First-principles data

Within DD-r2SCAN, a fluorine dopant on a nitrogen site next to a beryllium dopant on a gallium site in gallium nitride (lowest-energy configuration for each charge state) (remark: not checked against measurements) is found to have a relaxation volume (charge +1, Fermi level at the valence band top) of -1.4 Å³, a relaxation volume (charge +1, Fermi level at the conduction band bottom) of 4.6 Å³, a slope of the formation energy with tensile biaxial strain in the (001) plane (charge +1, Fermi level at the valence band top) of -32 meV/%, a slope of the formation energy with tensile strain under uniaxial stress along [100] (charge +1, Fermi level at the valence band top, minimum over orientations) of -30 meV/% and a slope of the formation energy with tensile strain under uniaxial stress along [100] (charge +1, Fermi level at the valence band top, maximum over orientations) of 27 meV/%. An oxygen vacancy defect next to a titanium dopant on a hafnium site in hafnon (hafnium silicate) (lowest-energy configuration for each charge state) was studied in r2SCAN meta-GGA (remark: not checked against measurements), where its relaxation volume (charge +2, Fermi level at the valence band top) equals -3.0 Å³, its relaxation volume (charge +2, Fermi level at the conduction band bottom) equals 4.9 Å³, its slope of the formation energy with tensile biaxial strain in the (001) plane (charge +2, Fermi level at the valence band top) equals 49 meV/%, its slope of the formation energy with tensile strain under uniaxial stress along [100] (charge +2, Fermi level at the valence band top, minimum over orientations) equals -81 meV/% and its slope of the formation energy with tensile strain under uniaxial stress along [100] (charge +2, Fermi level at the valence band top, maximum over orientations) equals 127 meV/%. A zirconium dopant on an indium site next to a zinc dopant on an indium site in cubic indium oxide (lowest-energy configuration for each charge state) was studied in DD-r2SCAN (remark: not checked against measurements), where its relaxation volume (charge +1, Fermi level at the valence band top) equals -2.6 Å³ and its relaxation volume (charge +1, Fermi level at the conduction band bottom) equals 3.1 Å³. A nitrogen dopant on an oxygen site next to a nitrogen dopant on an oxygen site in cubic yttrium oxide (lowest-energy configuration for each charge state) was studied in r2SCAN meta-GGA (remark: not checked against measurements), where its relaxation volume (charge +2, Fermi level at the valence band top) equals 6.7 Å³ and its relaxation volume (charge +2, Fermi level at the conduction band bottom) equals 15.4 Å³. An oxygen substitutional next to a boron substitutional in cubic diamond (carbon) (lowest-energy configuration for each charge state) was studied in HSE06 hybrid DFT, where its relaxation volume (charge 0) equals 3.8 Å³, its slope of the formation energy with tensile biaxial strain in the (001) plane (charge 0, minimum over orientations) equals -210 meV/%, its slope of the formation energy with tensile biaxial strain in the (001) plane (charge 0, maximum over orientations) equals -162 meV/%, its slope of the formation energy with tensile strain under uniaxial stress along [110] (charge 0, minimum over orientations) equals -190 meV/% and its slope of the formation energy with tensile strain under uniaxial stress along [110] (charge 0, maximum over orientations) equals -17 meV/%. A strontium dopant on a hafnium site next to a fluorine dopant on an oxygen site in HZO (Pc, No. 7) (alloy with ordered site occupancies, energetically preferred defect structure taken separately for each charge) was studied in HSE06 hybrid DFT (remark: not checked against measurements), where its relaxation volume (charge -3, Fermi level at the valence band top) equals 16.4 Å³ and its relaxation volume (charge -3, Fermi level at the conduction band bottom) equals 11.1 Å³. Within HSE06 hybrid DFT, a nitrogen dopant on an oxygen site next to a gallium dopant on a magnesium site in magnesium oxide (lowest-energy configuration for each charge state) (remark: not checked against measurements) is found to have a relaxation volume (charge 0) of 1.8 Å³, a slope of the formation energy with tensile biaxial strain in the (001) plane (charge 0, minimum over orientations) of -46 meV/%, a slope of the formation energy with tensile biaxial strain in the (001) plane (charge 0, maximum over orientations) of -15 meV/%, a slope of the formation energy with tensile strain under uniaxial stress along [110] (charge 0, minimum over orientations) of -22 meV/% and a slope of the formation energy with tensile strain under uniaxial stress along [110] (charge 0, maximum over orientations) of -7 meV/%. Within DD-r2SCAN, a zirconium dopant on an aluminum site next to a zirconium dopant on an aluminum site in aluminum nitride (lowest-energy configuration for each charge state) (remark: the spin is unsure; not checked against measurements) is found to have a relaxation volume (charge 0) of 18.3 Å³, a slope of the formation energy with tensile biaxial strain in the (001) plane (charge 0) of -577 meV/%, a slope of the formation energy with tensile strain under uniaxial stress along [100] (charge 0, minimum over orientations) of -207 meV/% and a slope of the formation energy with tensile strain under uniaxial stress along [100] (charge 0, maximum over orientations) of -204 meV/%.